DFT results

PbCd2Sn2Te5 [Cm] / GGA-PBEsol / density of states N(E) averaged over approximately EF ± 0.4 eV: 0.211 states/eV per atom
CoNiCu2 [R-3m], (11-20) surface, 6.2 Å film / optB88-vdW / density of states N(E) averaged over approximately EF ± 0.2 eV: 0.972 states/eV per atom / degree of spin polarisation around EF: -59.37 % / maximum local spin moment: 1.794 μ_B
(001) RbHgSbSe3 surface [P21/c], 12.6 Å thick / HSE / calculated min. direct gap: 2.048 eV
(100) Ni3Sn surface [I4/mmm], 3.8 Å thick / DFT-LDA (remark: doubtful: it includes the strain energy of another functional's geometry) / specific surface energy: 1.92 J/m2